DFT results

amorphous 1:3:2 indium-gallium-zinc oxide, O atom (bonded to 2 Ga and 1 Zn; 3.91 Å from the defect) at an O vacancy holding one H (charge -1; as H on metal; the missing O was bonded to 1 Ga and 3 Zn; nearest metals Ga at 1.6 Å, Zn at 1.6 Å, Ga at 2.0 Å, Ga at 3.2 Å and Ga at 3.3 Å) | r2SCAN (remark: such values missed their lab check; a learned potential made the glass; it may ionize in a larger cell; metals trap two of the electrons, and in HSE06 such forms are almost never as stable as charge +1) | oxygen-17 quadrupolar coupling C_Q: 5.95 MHz | asymmetry ηQ of the quadrupole coupling tensor: 0.81
the reaction Al(Me-amd)(CH3)2* → Al(Me-amd)(CH3)* + CH3* on Al/Sc-terminated Al3Sc(111), Me-amd: N,N'-dimethylacetamidinate | harmonic transition-state theory on rev-vdW-DF2 (remark: this method missed its lab check on barriers) | log10 of the forward rate coefficient in s⁻¹ at 200 °C: 8.2 | log10 of the forward rate coefficient in s⁻¹ at 300 °C: 9.2 | log10 of the forward rate coefficient in s⁻¹ at 400 °C: 9.9 | 300 °C reverse rate constant per site at unit coverages, log10(k/s⁻¹): 5.6 | log10 of the probability of reaction per surface impingement from the gas at 300 °C: -0.8
6-atom Cu cluster on β-Si3N4(0001) with 6.0 Si-H and 6.0 NH per nm², energetically best mounded or standing shape | r2SCAN+rVV10 | minimum Cu–Cu distance within the cluster: 2.28 Å | shortest adsorbate–H(surface) distance: 1.52 Å | total Bader charge of the cluster: -0.06 e | cluster net spin magnetic moment from Hirshfeld analysis: 0.0 μ_B | binding energy of the cluster to the surface, relative to the free cluster in the same frozen geometry (positive if bound): 2.55 eV
gaseous Ru(Me-amd)2(CO)2, 10 Pa in 100 Pa of N2, Me-amd: N,N'-dimethylacetamidinate | unimolecular rate theory on CCSD(T)//PBE0-D3(BJ) (remark: the same calculation in ωB97M-V missed its lab check on main-group rates) | log10 of an upper bound on the summed rates of all one-step unimolecular decomposition channels in s⁻¹ at 100 °C: -5.1 | log10 of an upper bound on the summed rates of all one-step unimolecular decomposition channels in s⁻¹ at 200 °C: 0.0 | log10 of an upper bound on the summed rates of all one-step unimolecular decomposition channels in s⁻¹ at 300 °C: 3.3 | log10 of an upper bound on the summed rates of all one-step unimolecular decomposition channels in s⁻¹ at 400 °C: 5.6 | T(k_tot,upper = 0.01 s⁻¹) for one-step unimolecular decomposition: 155 °C
amorphous ternary oxide containing indium and zinc in a mole ratio of 2 to 1, interstitial H (charge 0; as H on metal; nearest metals Zn at 1.7 Å, In at 2.3 Å, Zn at 2.4 Å, Zn at 2.6 Å and In at 3.2 Å) | r2SCAN (remark: not checked against measurements; a learned potential made the glass; the structure isn't a minimum in HSE06; this form is never the stable one in HSE06) | square root of the second central moment of the full EPR spectrum due to In, Ga and H hyperfine interactions: 20.0 mT | rms width of the whole ESR spectrum from In, Ga and H hyperfine coupling with the dominant nucleus omitted: 13.9 mT | participation ratio (PR) of the spin density as a fraction of a roughly 170-atom cell: 0.046
first transition state in the aqueous cleavage of the Si-N bond of Si(SiH3)(NH2)2-NHSiH3 (a cluster model of silicon-rich nitride) by HF2⁻, 3 further explicit waters, etchant at 1 mol/L, associative path; at this point: Si-F forms | B3LYP-D4/C-PCM | length of the Si–N bond to the leaving group: 1.705 Å | modulus of the imaginary frequency ωi: 58 cm-1 | forming Si–F bond distance: 2.791 Å | entering group–reaction centre–leaving group angle: 77 degrees
single Mo adatom on the Mo_0.75Au_0.25 surface alloy on Mo(110) (alloyed in the top layer only) | RPBE (remark: not checked against measurements; a lower route may have been missed; the adatom is metastable, as it's lower once it enters or rearranges the surface; the added element's arrangement is assumed) | surface migration energy by the hopping mechanism, easiest direction: 1.212 eV | exchange diffusion barrier with a surface atom: 1.232 eV
the first transition state in the aqueous cleavage of the Si-O bond of SiF3-OH by water, 3 further explicit waters, in pure water, associative path; at this point: Si-O forms | B3LYP-D4/C-PCM | length of the Si–O bond to the leaving group: 1.577 Å | modulus of the imaginary frequency ωi: 46 cm-1 | forming Si–O bond distance: 3.016 Å | entering group–reaction centre–leaving group angle: 83 degrees